DFT-PBEsol gives Sr2MgBi2 (Cmc21) a θD from the mean sound velocity of 171.5 K.
DFT-r2SCAN gives Cd2MnNbO6 (C2) (remark: not the ground state) a θD from the mean sound velocity of 489.1 K.
DFT-PBEsol predicts that CsKPdH2 (I4mm) has a θD from the mean sound velocity of 138.9 K.
PET-OMat-S (machine-learned potential) predicts that MgCdHg2Se4 (P-1) (remark: doubtful: it relaxed to a cell whose proportions differ from the given one's by over 8%) has a θD from the mean sound velocity of 116.2 K.
DFT-r2SCAN predicts that Zr2SiGeO8 (I-4m2) has a θD from the mean sound velocity of 655.2 K.
DFT-r2SCAN gives ZrGe3O8 (P2) a θD from the mean sound velocity of 583.5 K.
DFT (LDA) gives Ge4TeSe3 (Pm-3m) a θD from the mean sound velocity of 334.6 K.
DFT-PBEsol predicts that NaAgF2 (C2/m) has a θD from the mean sound velocity of 182.2 K.
DFT-PBEsol gives Sc3ZnN (Cmcm) a θD from the mean sound velocity of 462.7 K.
PET-OMat-S (machine-learned potential) predicts that In4GaAs2Sb3 (Imm2) has a θD from the mean sound velocity of 208.7 K.
DFT-PBEsol predicts that SnZrPtSTe4Se (Cm) has a θD from the mean sound velocity of 183.1 K.
DFT-PBEsol predicts that Bi2S2Se (Immm) has a θD from the mean sound velocity of 154.9 K.
DFT-PBEsol gives PtSbSe (Pmn21) a θD from the mean sound velocity of 215.2 K.
DFT-r2SCAN gives TlHgInBr3Cl3 (P1) a θD from the mean sound velocity of 102.8 K.
DFT-r2SCAN gives LaPd2Hg2 (Fmmm) a θD from the mean sound velocity of 102.1 K.
DFT-PBEsol predicts that Ca3SeC3 (P-6m2) has a θD from the mean sound velocity of 402.3 K.